DFT results

Task: estimate the DD-r²SCANH with spin-orbit coupling result for tetragonal RbAuH3 (No. 139).
Answer: bandgap difference (lowest direct − fundamental, DD-r2SCANH) 0.02 eV

Task: estimate the DD-r²SCANH with spin-orbit coupling result for rhombohedral Cu3BO3 (No. 167).
Answer: bandgap difference (lowest direct − fundamental, DD-r2SCANH) 0.00 eV

Task: estimate the DD-r²SCANH with spin-orbit coupling result for 3R-WSe2 (R3m).
Answer: bandgap difference (lowest direct − fundamental, DD-r2SCANH) 0.34 eV

Q: What does DD-r²SCANH with spin-orbit coupling give for GeSiC2 (P3m1)?
A: The bandgap difference (lowest direct − fundamental, DD-r2SCANH) is 1.68 eV.

Task: estimate the DD-r²SCANH with spin-orbit coupling result for FeTiTe (F-43m).
Answer: bandgap difference (lowest direct − fundamental, DD-r2SCANH) 0.51 eV

Q: What does DD-r²SCANH give for Be4B6O13 (I-43m)?
A: The bandgap difference (lowest direct − fundamental, DD-r2SCANH) is 0.00 eV.

Q: What does DD-r²SCANH with spin-orbit coupling give for 2H-MoTe2?
A: The bandgap difference (lowest direct − fundamental, DD-r2SCANH) is 0.07 eV.

Q: What does DD-r²SCANH give for monoclinic Be2B2O5 (No. 5)?
A: The bandgap difference (lowest direct − fundamental, DD-r2SCANH) is 0.40 eV.